First-principles data

A C atom (bonded to 3 H and In; C-In 2.24 Å; one of 2 alike) of intact adsorbed InMe3 on bare GaN(10-10) (coverage 1.01 per nm²) was studied in r²SCAN+rVV10 (remark: at best metastable, as a reacted form is lower), where its smallest bond length d(C–H) equals 1.09 angstrom, its distance from C to its farthest bonded H neighbor equals 1.10 angstrom and its height above the topmost non-hydrogen atom of the adsorbate-free surface equals 2.2 angstrom.
The band of the symmetric N-H stretch of hydrogen-bonded NH2 bonded to Al (one mode per cell) at the reacting site before the step N-H* + N-Hf(NH2)3* → (N)2Hf(NH2)2* + NH3 (earlier: HfCl4 binds at N-H and loses Cl as HCl, then NH3 replaces the grafted group's Cl with NH2, releasing HCl (three times)) on AlN(10-10), with one NH2 on each top Al and one H on each top N (0.9 nm² cell) was studied in rev-vdW-DF2 (remark: not checked against measurements), where its infrared band strength per cell for out-of-plane polarisation equals 0.2 km/mol.
Within transition-state theory on r²SCAN+rVV10, the reaction Ge-Ge + H2 → Ge-H + H-Ge of one molecule with one Ge-Ge bond in vitreous GeSe (at one 2.5 Å bond picked for a low product, with the attacked Ge bonded to 3 Se and 1 Ge, and the leaving Ge to 4 Ge at angles of 82°, 107° and 112° to the bond) (remark: not checked against measurements; a learned potential made the glass; no tunnelling or back reaction) is found to have a log10 prefactor (s⁻¹, incl. ZPE term, 900 °C) of 12.5.
the gas-phase abstraction by Cl from Al(CH3CH(CH3)O)(CH3)2, giving Al(CH3CH(CH2)O)(CH3)2 + HCl was studied in collision-limit rate theory on CCSD(T)//ωB97X-D3(BJ) (remark: this method's rates of abstraction were about tenfold off measurements; no saddle was found, and the real rate may be far lower; the pair may be trapped as a complex), where its upper limit to log₁₀ k at 100 °C (high-pressure limit, k in cm³ molecule⁻¹ s⁻¹) equals -9.4, its upper limit to log₁₀ k at 200 °C (high-pressure limit, k in cm³ molecule⁻¹ s⁻¹) equals -9.4, its upper limit to log₁₀ k at 300 °C (high-pressure limit, k in cm³ molecule⁻¹ s⁻¹) equals -9.3 and its upper limit to log₁₀ k at 400 °C (high-pressure limit, k in cm³ molecule⁻¹ s⁻¹) equals -9.3.
Si-H oxidation in Si(OSiH3)(SiH3)2-H by aqueous H2SO5 (Si native oxide cluster model) (one-step oxidation mechanism, with 3 additional explicit waters, etchant as a preformed complex at 1 M) was studied in ωB97M-V/SMD//B3LYP-D4 (remark: this method missed its lab check; the change with temperature is unreliable), where its activation free energy at 80 °C (largest rise from the reactants or any earlier minimum) equals 143.6 kJ mol⁻¹, its per-bond log10 TST rate (rate in s⁻¹) for 1 M preassociated etchant at T = 80 °C equals -8.4, its activation free energy at 130 °C (largest rise from the reactants or any earlier minimum) equals 152.3 kJ mol⁻¹ and its per-bond log10 TST rate (rate in s⁻¹) for 1 M preassociated etchant at T = 130 °C equals -6.8.
Si on C's site near the interface of nitrided SiO2 on the polar faces of 4H-SiC (3.1 Å into the 4H-SiC from interface 2, the C face, (000-1), of 4H-SiC against nitrided SiO2, at a site bonded to 4 Si, Fermi level at the VBM of 4H-SiC, against Si and graphite) was studied in HSE06 hybrid DFT (remark: one site in one model; not checked against measurements), where its formation energy of the 0 charge state equals 3.32 eV, its formation energy of the -1 charge state equals 6.34 eV and its formation energy of the -2 charge state equals 8.78 eV.
Within PBEsol ΔSCF on r²SCAN+rVV10 geometries, a surface Co atom (bonded to 9 Co, and to 2 C and Ru of the adsorbate; 0.3 Å above the adsorbate-free surface's top heavy atom) beside intact adsorbed RuCp2 on pristine Co(0001) (coverage 1.19 × 10¹⁴ cm⁻²) (remark: its lab check passed, but had no case like this; partly dissociated, with a bond stretched by over 18%; at best metastable, as a reacted form is lower; about the mean of a spin-split line) is found to have a Co 2p3/2 binding energy shift relative to the substrate peak of -0.07 eV.
Within r²SCAN+rVV10, TaCl5 on the 2×1 Ge(100) surface, each dimer half OH- and half H-terminated, with the OH ends all on one side of the row (undissociated, 0.78 molecules/nm²) (remark: a bond of the surface opens) is found to have a q_ads (Bader, net) of -0.35 e and a vacuum level shift ΔE_vac due to adsorption of 1.08 eV.